Simulation summary

BaClF (No. 62); DD-r²SCANH with spin-orbit coupling; smallest vertical gap relative to the band gap Eg, both from DD-r2SCANH: 0.00 eV
Mg2P2O7·3H2O (No. 1); DD-r²SCANH; smallest vertical gap relative to the band gap Eg, both from DD-r2SCANH: 0.10 eV
TeO3 (R-3c); DD-r²SCANH with spin-orbit coupling; smallest vertical gap relative to the band gap Eg, both from DD-r2SCANH: 0.01 eV
cubic Na3PS4; DD-r²SCANH; smallest vertical gap relative to the band gap Eg, both from DD-r2SCANH: 0.00 eV
RbClO4 (No. 52); DD-r²SCANH with spin-orbit coupling; smallest vertical gap relative to the band gap Eg, both from DD-r2SCANH: 0.00 eV
PbAl2S4 (No. 97); DD-r²SCANH with spin-orbit coupling; smallest vertical gap relative to the band gap Eg, both from DD-r2SCANH: 0.18 eV
vacancy-ordered double perovskite Cs2PdBr6 (Fm-3m); DD-r²SCANH with spin-orbit coupling; smallest vertical gap relative to the band gap Eg, both from DD-r2SCANH: 0.10 eV
LuBiO2I2 (P4mm); DD-r²SCANH with spin-orbit coupling; smallest vertical gap relative to the band gap Eg, both from DD-r2SCANH: 0.22 eV
Na2(ClO4)F (Ima2); DD-r²SCANH; smallest vertical gap relative to the band gap Eg, both from DD-r2SCANH: 0.00 eV
Lu2NbO5(OH) (No. 7); DD-r²SCANH with spin-orbit coupling; smallest vertical gap relative to the band gap Eg, both from DD-r2SCANH: 0.21 eV
BaCuNbSe4 (No. 82); DD-r²SCANH with spin-orbit coupling; smallest vertical gap relative to the band gap Eg, both from DD-r2SCANH: 0.35 eV
RbCa2InBr6 (No. 38); DD-r²SCANH with spin-orbit coupling; smallest vertical gap relative to the band gap Eg, both from DD-r2SCANH: 0.19 eV